formula	symmetry	system	theory	magnetic moment [μB/atom]
Cr₂NiAu	P4/mmm	uniaxially strained by -1.2% along [110]	DFT-PBEsol	0.00
ScPtCo₂	P4/mmm	spin spiral, turn angle 90°	DFT-HSE06	0.00